First-principles data

[PBEsol] Cr2Cu5Ni (I4/mmm): DOS near EF (about ±0.2 eV) = 0.626 states/eV per atom, near-EF spin polarization = 22.78 %, Hill shear modulus = 60.22 GPa, polycrystalline Young's modulus (Hill) = 160.4 GPa, elastic stiffness constant C11 = 253.5 GPa, elastic stiffness constant C12 = 86.43 GPa
[rSCAN] In2BiP (P-4m2): calculated band gap = 0.0 eV
[PBEsol] beta1-Cu3Al (Fm-3m): mean atomic volume = 12 Å³ per atom
[PBEsol] GaZn2Ca (#166), keeping the CaCu2Ga lattice: bulk elastic modulus = 68 GPa
[vdW-DF3-opt1] GeSc2HfO6 (#187), keeping the CdSc2HfO6 lattice: DOS near EF (about ±0.2 eV) = 0.111 states/eV per atom
[optB86b-vdW] ZnCoLa (#189), keeping the LaIrZn lattice: DOS near EF (about ±0.2 eV) = 0.758 states/eV per atom
[HSE06+D3] BiNS2F6 (#65): calculated lowest direct bandgap = 3.063 eV
[HSE12+SOC] BiSnAg (#215): calculated band gap = 0.0 eV